Simulation summary

CeAu2Mg intermetallic (Fm-3m)
functional: DFT (LDA)
remark: doubtful: the average over energy may be far from the value at the Fermi level itself, and can even change the other way
electronic density of states near the Fermi level (within about 0.2 eV): 2.205 states/eV per atom

Al3BNP3 (Cm)
functional: DFT-PBEsol
compression modulus: 106 GPa

Cu2 Hg1 S1 Se1 Sn1 Te2 (Cm)
functional: PBEsol+D3
remark: doubtful: it includes the strain energy of another functional's geometry
formation enthalpy: -0.17 eV/atom

Ti2CAs (R-3m)
functional: MS-PBEl
volume per atom: 13.4 A^3/atom

palladium monogermanide (P2_13)
functional: HSE12s
electronic density of states near the Fermi level (within about 0.2 eV): 0.250 states/eV per atom

Ti6PtAg (Pm-3)
functional: PET-OMAD-S (machine-learned potential)
remark: without LO-TO splitting
highest phonon wavenumber at q = 0 (without LO–TO splitting): 283 cm^-1

AlGaSnI6 (R3), -0.5% uniaxial strain along [1-100]
functional: HSE06+D3(BJ)
remark: without LO-TO splitting
highest phonon wavenumber at q = 0 (without LO–TO splitting): 385 cm^-1

Ba2EuCaMg2 intermetallic (I4/mmm)
functional: DFT (r2SCAN)
remark: not the ground state
volume per atom: 42.9 A^3/atom